Experiment gives unstrained Zn2GeO4 (R-3) a refractive index of 1.769 (at 589 nm, middle principal value). We ran r2SCAN on Zn2GeO4 (I-42m, tetragonal) (at the lattice parameters of Zn2SiO4) and found that its lowest optical phonon at the zone centre (negative if imaginary) is 140.2 cm⁻¹, its mean electronic relative permittivity is 3.382, its long-wavelength refractive index (mean over directions) is 1.839 and its birefringence (extraordinary less ordinary index) is -0.002. When Sc3GaAl3Ge2 (P-62m) is calculated with PET-OMAD-S (machine-learned potential), the shear modulus (Hill average) is 41.20 GPa, the Young's modulus (Hill average) is 106.5 GPa, the elastic constant C11 is 135.1 GPa, the elastic constant C12 is 80.29 GPa, the elastic constant C13 is 44.33 GPa and the elastic constant C33 is 162.7 GPa.